Computed values

O at the N position (next to 1 B) in Al1 B2 Ga1 N4 in P3m1, trigonal (1 in 16) was studied in r²SCAN (remark: doubtful: it includes the strain energy of another functional's geometry), where its substitution energy equals -0.7 eV.
V substituting for Si (site 1 of 2) in GeSi2N4 in Cc (1 in 8) was studied in LDA (remark: doubtful: it includes the strain energy of another functional's geometry), where its substitution energy equals 2.0 eV.
Al at the Si position in C2 Si1 Zr1 in R3m, rhombohedral (1 in 7) was studied in LDA (remark: doubtful: it includes the strain energy of another functional's geometry), where its substitution energy equals 0.8 eV.
Au at the Ni position (site 1 of 2) in Co1 Ni3 Si8 in Cmmm, orthorhombic (1 in 6) was studied in r²SCAN (remark: doubtful: it includes the strain energy of another functional's geometry), where its substitution energy equals 2.9 eV.
Sb substituting for Ge in Ge3N4 in I-43d (1 in 12) was studied in MACE-MPA-0 (machine-learned potential), where its substitution energy equals 2.1 eV.
P at the C position (site 3 of 3) in C5 Hf6 in C2/m, monoclinic (1 in 15) was studied in PET-OMAD-S (machine-learned potential), where its substitution energy equals 0.3 eV.
Pb substituting for Ga (site 3 of 3) in Ga3Al2As4Sb in Cm (1 in 9) was studied in r²SCAN (remark: doubtful: it includes the strain energy of another functional's geometry), where its substitution energy equals 1.5 eV.
Sn at the Al position in Al1 As1 Ga1 Sb1 in P3m1, trigonal (1 in 9) was studied in PW91 (remark: doubtful: it includes the strain energy of another functional's geometry), where its substitution energy equals 1.0 eV.
Within PBE, Zr substituting for Ti in L12 TiPd3 in Pm-3m (1 in 8) (remark: doubtful: it includes the strain energy of another functional's geometry) is found to have a substitution energy of -0.7 eV.
Within r2SCAN+D3(BJ), B at the Cd position in Cd1 Mg4 O5 in I4/m, tetragonal (1 in 4) is found to have a substitution energy of 1.1 eV.
Within PET-OMat-S+D3(BJ) (machine-learned potential), In at the Cd position in cubic CdSe in F-43m, cubic (1 in 16) is found to have a substitution energy of 0.3 eV.
In at the Ge position (next to 1 Ge and 3 Sn) in Ge3 Sn1 in R3m, rhombohedral (1 in 21) was studied in PET-MAD-S 1.6 (machine-learned potential), where its substitution energy equals 0.6 eV.
Al substituting for In in Zr2InC MAX phase in P63/mmc (1 in 8) was studied in LDA (remark: doubtful: it includes the strain energy of another functional's geometry), where its substitution energy equals 0.4 eV.
Within PBE, Ga substituting for Si (site 7 of 7) in GeSi7 in R3m (1 in 28) is found to have a substitution energy of 0.6 eV.
P at the O position (next to 4 Mg and 2 Zn) in Mg5 O6 Zn1 in C2/m, monoclinic (1 in 12) was studied in PBEsol, where its substitution energy equals 7.7 eV.
Within PET-OMat-S (machine-learned potential), Zn at the Co position in Ag1 Al4 Co1 in R-3m, rhombohedral (1 in 4) is found to have a substitution energy of 1.0 eV.
B at the Si position in O2 Si1 in I4_1/amd, tetragonal (1 in 10) was studied in LDA (remark: doubtful: it includes the strain energy of another functional's geometry), where its substitution energy equals 5.3 eV.
Within PBE, O at the S position (site 3 of 3) in Hf1 S3 Se3 Zr1 in Pm, monoclinic (1 in 12) (remark: doubtful: it includes the strain energy of another functional's geometry) is found to have a substitution energy of -1.3 eV.
As at the Se position (site 5 of 7) in Mo2 S1 Se7 W2 in Pm, monoclinic (1 in 14) was studied in PBE+D3(BJ), where its substitution energy equals 1.4 eV.
Within LDA, Pb at the B position in Al3 As2 B1 P2 in P3m1, trigonal (1 in 4) (remark: doubtful: it includes the strain energy of another functional's geometry) is found to have a substitution energy of -0.2 eV.
Within BLYP+D3, Pb at the Ag position in Ag1 As2 La1 Zn1 in P3m1, trigonal (1 in 6) (remark: doubtful: it includes the strain energy of another functional's geometry) is found to have a substitution energy of 1.9 eV.
Within optB88-vdW, Cu at the Li position in Ag1 Li3 in P6_3/mmc, hexagonal (1 in 18) (remark: doubtful: it includes the strain energy of another functional's geometry) is found to have a substitution energy of 0.2 eV.
Within PBEsol, Cd at the In position (site 1 of 3) in Ga1 In1 Sb2 in P1, triclinic (1 in 6) is found to have a substitution energy of 0.4 eV.
Cd at the In position (site 2 of 3) in As2 Ga1 In3 P2 in P1, triclinic (1 in 12) was studied in PET-OMAD-S (machine-learned potential), where its substitution energy equals 0.7 eV.
Ag at the Hg position in Al1 Hg1 In1 S2 Se2 in C2, monoclinic (1 in 5) was studied in PET-OMat-S (machine-learned potential), where its substitution energy equals 0.6 eV.
Within r²SCAN, W at the Re position (site 2 of 4) in Mo1 Re2 Se4 in P1, triclinic (1 in 8) is found to have a substitution energy of 0.2 eV.
Ni at the Ir position in C15 YIr2 (1 in 16) was studied in PBE (remark: doubtful: it includes the strain energy of another functional's geometry), where its substitution energy equals 0.2 eV.
Pb at the Mo position (site 1 of 2) in Mo2 Nb1 P4 Ta1 in Amm2, orthorhombic (1 in 6) was studied in MACE-MPA-0 (machine-learned potential), where its substitution energy equals 4.0 eV.
Within r2SCAN+rVV10, P substituting for S (site 4 of 5) in 15R-ZnS in R3m (1 in 20) (remark: doubtful: it includes the strain energy of another functional's geometry) is found to have a substitution energy of 2.7 eV.
Y at the Th position in thorite (ThSiO4) (1 in 8) was studied in MACE-MPA-0+D3(BJ) (machine-learned potential), where its substitution energy equals 2.5 eV.
Ga at the Sn position in Ge2 O6 Sn1 in C2/c, monoclinic (1 in 4) was studied in PET-OMat-S+D3(BJ) (machine-learned potential), where its substitution energy equals 1.1 eV.
Sn at the Bi position (site 1 of 2) in Bi2 O6 Ru1 Sc1 in R3, rhombohedral (1 in 6) was studied in PBEsol, where its substitution energy equals -0.3 eV.